Computed values

According to HSE, interstitial Ti in GaAl7N8 in Cm (an ordered alloy) has a nearest-neighbor Ti-N distance (charge state +4) of 1.79 angstrom, a nearest-neighbor Ti-N distance (charge state +3) of 1.83 angstrom, a nearest-neighbor Ti-N distance (charge state +2) of 2.01 angstrom, a nearest-neighbor Ti-N distance (charge state +1) of 2.12 angstrom, a nearest-neighbor Ti-Ga distance (charge state 0) of 2.23 angstrom and a nearest-neighbor Ti-Ga distance (charge state -2) of 2.05 angstrom. According to DD-RSH-CAM, substitutional titanium on the boron site (Ti_B) in h-BN has a nearest-neighbor Ti-N distance (charge state +1) of 1.79 angstrom, a distance of the Ti atom from the lattice site, charge +1 of 0.94 angstrom, a nearest-neighbor Ti-N distance (charge state 0) of 1.88 angstrom, a distance of the Ti atom from the lattice site, charge 0 of 1.07 angstrom, a nearest-neighbor Ti-N distance (charge state -1) of 1.94 angstrom and a distance of the Ti atom from the lattice site, charge -1 of 1.22 angstrom.